When a C atom (in C10H10O3Sc; bonded to H and 2 C; C-C 1.35 to 1.49 Å) of the adsorbed product of the step O-Sc(C5H5)2* + O3 → O-Sc(C5H5)(C5H5O3)* (earlier: ScCp3 binds at O-H and loses Cp as CpH) on SiO₂(101) (α-cristobalite, single SiOH: 4.9 nm⁻²) (adsorbate coverage of 0.61 per nm²) is calculated with PBEsol ΔSCF on r2SCAN+rVV10 geometries (remark: not checked against measurements; the product may have lower forms), the core-level C 1s binding-energy shift (relative to C bonded to H, 2 C and Sc in gaseous ScCp3) is -0.55 eV.

We ran HSE06 ΔSCF on r2SCAN+rVV10 geometries on a C atom (bonded to 3 H and O) of intact adsorbed SiMe3(OMe) on fluorinated (-111) surface of monoclinic HfO₂ with 18.3 F atoms per nm² (adsorbate coverage of 0.76 per nm²) (remark: not checked against measurements; the surface is metastable, as it has a lower form; a bond of the surface opens) and found that its shift of the C 1s binding energy relative to C bonded to 3 H and O in gaseous SiMe3(OMe) is 1.41 eV.

We ran HSE06 ΔSCF on r2SCAN+rVV10 geometries on a C atom (in a molecule with no bond to the surface; bonded to N and 2 C; C-N 1.37 Å, C-C 1.40 to 1.41 Å) of intact adsorbed benzotriazole on (0001)-oriented α-Al₂O₃ with its surface hydroxylated to 15.3 bridging OH per nm² (adsorbate coverage of 0.73 per nm²) (remark: not checked against measurements) and found that its core-level C 1s binding-energy shift (relative to C bonded to N and 2 C in gaseous benzotriazole, 1.38, 1.40 and 1.41 Å from its heavy neighbours) is -1.12 eV.